DFT results

* Ta (Im$\bar{3}$m), (1 1 1) slab, 7.6 Å film: DFT-PBEsol surface energy 3.04 J/m²; vs experiment: Ta (bcc, Im-3m): mean surface energy 2.9 J/m² (value for 0 K)